Calculated properties

CsNa₂TeCl (Cmcm) by r²SCAN+rVV10 => magnitude of CQ(Na) 0.302 MHz, highest Na NQR frequency 0.158 MHz, main component Vzz of the EFG tensor at Te -5.60 ×10²¹ V/m², EFG asymmetry parameter η at the Te site 0.87, main component Vzz of the EFG tensor at Cl 2.04 ×10²¹ V/m², EFG asymmetry parameter η at the Cl site 0.44
Al₂TeS₂ (I4₁md) by r²SCAN+rVV10 => in-plane (ab) electron effective mass 0.49 m_e, conduction-band effective mass along c 0.58 m_e
K₂CoCl₂F₂ (C2/m) by r²SCAN+U => main component Vzz of the EFG tensor at F 6.77 ×10²¹ V/m², EFG asymmetry parameter η at the F site 0.45
C12H18ClNO2 (P21) by r²SCAN+rVV10 => heat of formation -0.27 eV per atom
SrGeOS (Pbcm) by r2SCAN => C11 68.2 GPa, C12 31.7 GPa, C13 12.2 GPa, C22 75.7 GPa, C23 24.2 GPa, C33 153 GPa
TaO₂ (Pbca) by r2SCAN => resistivity–mean free path product along the worst axis 706 ×10⁻¹⁶ Ω m²
LaMg₄Ga₂ (Cmmm) by r2SCAN => La 5d partial density of states at the Fermi level per eV per La atom 0.87, La 4f partial density of states at the Fermi level per eV per La atom 0.095, Ga 4s partial density of states at the Fermi level per eV per Ga atom 0.052, Ga 4p partial density of states at the Fermi level per eV per Ga atom 0.47
LaCmZr₂O₇ (Imma) by r2SCAN => density of states effective mass for electrons 0.77 m_e, CB effective density of states at 300 K 1.7e+19 per cm³, CB1–CB2 separation within the CBM spin channel 0.60 eV, effective hole mass 7.7 m_e, valence-band density-of-states effective mass 14 m_e, valence-band effective DOS at 300 K 1.2e+21 per cm³